BEEF-vdW gives 2H-tungsten diselenide a computed largest gap near EF of 1.299 eV and a computed gap between the highest occupied and lowest unoccupied levels of 1.299 eV. When WSe2 (P63/mmc) is measured, the band gap is 1.2 eV (2H, bulk, indirect). DFT-HSE06 gives a neutral Sb vacancy in Na4Au2AsSb (Amm2) (32-atom cell) a computed largest gap near EF of 0.754 eV and a computed gap between the highest occupied and lowest unoccupied levels of 0.000 eV. DD-r²SCANH predicts that AgBiCr2O8 (I-4) has a computed largest gap near EF of 2.625 eV and a computed gap between the highest occupied and lowest unoccupied levels of 2.625 eV. DD-r²SCANH predicts that a Sb atom occupying a Si lattice site (Sb(Si)) in Ag2ZnSiTe4 (I-4) (12.5% Sb substitution) (remark: doubtful) has a computed largest gap near EF of 0.535 eV and a computed gap between the highest occupied and lowest unoccupied levels of 0.535 eV.